First-principles data

r²SCAN predicts that Ti6ZnBi [Pm-3] has a Ti–Ti nearest-neighbor distance of 2.49 angstrom, a shortest Ti–Zn bond length of 2.88 angstrom and a shortest Ti–Bi bond length of 2.93 angstrom.
r²SCAN predicts that GaSiF$_{5}$ [Immm] has an energy offset between the first and second valence bands of 1.94 eV.
r²SCAN predicts that Ni$_{3}$Cu$_{2}$Zn$_{2}$ [C2/m] has a 3d-projected local density of states at the Fermi level per eV per nickel atom of 1.01, a 3d-projected local density of states at the Fermi level per eV per copper atom of 0.12 and a 3d-projected local density of states at the Fermi level per eV per zinc atom of 0.011.
r²SCAN+U+rVV10 predicts that RbMnIBr$_{2}$ [P2$_{1}$/m] has a separation of the two highest valence bands in the VBM spin channel of 0.01 eV.
r²SCAN gives Mn$_{3}$Ni$_{2}$Si [Fd$\bar{3}$m] a mean Bader charge on manganese atoms of 0.47 e, a mean Bader charge on nickel atoms of -0.76 e and a mean Bader charge on silicon atoms of 0.12 e.
r²SCAN+U predicts that Hg2MnF8 [C2/m] has a cell volume per atom of 13.4 Å^3/atom.
r²SCAN gives CuMnS$_{4}$ [P2$_{1}$/c] a S–S nearest-neighbor distance of 2.05 angstrom, a shortest Cu–S bond length of 2.45 angstrom and a shortest Mn–S bond length of 2.52 angstrom.
r²SCAN+rVV10 gives C$_{20}$H$_{11}$N$_{3}$ [P$\bar{1}$] a formation enthalpy of 0.09 eV per atom.
r²SCAN predicts that Ca$_{2}$MgPt$_{2}$Ga$_{3}$ [Cm] has a density of states at the Fermi level with spin-orbit coupling of 0.41 per eV per atom.
r²SCAN gives Sc4Rh2Cu3 [C2/m] a spectral extent of optical hyperbolicity of 0.00 eV and an interband ε$_{2}$ averaged over 800–2500 nm of 44.
r²SCAN gives YAg$_{3}$Ti$_{4}$O$_{12}$ [Im$\bar{3}$] an imaginary part of the interband dielectric function at 0.5 eV of 0.03, an imaginary part of the interband dielectric function at 0.75 eV of 0.00, an imaginary part of the interband dielectric function at 1 eV of 0.01, an imaginary part of the interband dielectric function at 1.25 eV of 0.63, an imaginary part of the interband dielectric function at 1.5 eV of 2.1 and an imaginary part of the interband dielectric function at 2 eV of 5.0.
r²SCAN shifted to the HSE06 gap gives Na2Mn2S3 [C2/c] an index of refraction for a-polarized light (589 nm) of 2.17, an index of refraction at 589 nm for light polarized perpendicular to the ab-plane of 2.21 and a refractive index along the b axis at 589 nm of 2.26.